Ru (space group P63/mmc, No. 194), Cl-F pair (both atoms off-center substitutionals on Ru sites), 96-site supercell, r = 2.42 Å, lattice-site spacing 2.65 Å, no neighbours of the host in common, Cl with 4 Ru neighbours, F with 2 Ru neighbours by RPBE on rescaled r²SCAN geometries (remark: the same calculation in r2SCAN missed its lab check on indium's pairs in Cu and Ag; may include binding to the vacancies beside the guests) → E_bind (> 0 attractive, < 0 repulsive) 1.344 eV
Mo (space group Im-3m, No. 229), B-O interstitial pair, separated by 3.54 Å, 1 host atom adjacent to both, 6 Mo around B, 5 Mo around O, 108-site supercell by DFT (r2SCAN) (remark: not checked against measurements; the interaction reaches far, so further shells and periodic images may matter) → E_bind (> 0 attractive, < 0 repulsive) 0.472 eV